DFT results

Within r2SCAN, the (110) surface of BaTi2Nb2O6 in P4/mmm is found to have a work function of 3.10 eV.

Within r2SCAN, a (1 1 1) slab of HfOZr in #14 is found to have a work function of 3.11 eV.

As measured, ZrN (Fm-3m) has a work function of 3.9 eV. A (1 0 0) slab of rock-salt zirconium nitride was studied in r2SCAN, where its work function equals 2.10 eV.

A (0001) slab of C2Nb2Zr in #166 was studied in r2SCAN, where its work function equals 4.62 eV.

A (10-10) slab of BSn3Zr5 in #193 was studied in r2SCAN, where its work function equals 4.33 eV.

The (111) surface of KPt2 in Fd-3m was studied in r2SCAN, where its work function equals 2.52 eV.

A (0 0 1) slab of copper(I) telluride in #164 was studied in r2SCAN, where its work function equals 4.38 eV.

The (01-15) surface of Sb8Se3 in R-3m was studied in r2SCAN+rVV10, where its work function equals 4.35 eV.

The (211) surface of Ir3Cu in Pm-3m was studied in r2SCAN, where its work function equals 5.19 eV.

The (10-13) surface of CaPtP in P63/mmc was studied in r2SCAN+rVV10, where its work function equals 3.48 eV.

A (11-20) slab of AlCo3Fe2 in #164 was studied in r2SCAN, where its work function equals 4.86 eV.

Within r2SCAN, a (2 0 1) slab of C4NbZr3 in #65 is found to have a work function of 3.58 eV.

A (10-14) slab of N2ScTa in #166 was studied in r2SCAN, where its work function equals 2.45 eV.

A (3 3 1) slab of ordered PdIn0.5Al0.5 in #225 was studied in r2SCAN, where its work function equals 4.48 eV.

A (01-15) slab of Ca4S3 in #166 was studied in r2SCAN+rVV10, where its work function equals 2.49 eV.

A (1 0 0) slab of YZr in #57 was studied in r2SCAN, where its work function equals 2.71 eV.